{"compound": "L11 PdAg", "method": "PBEsol with the coupling to phonons", "electronic specific heat coefficient γ [mJ/(mol K²)]": 2.69}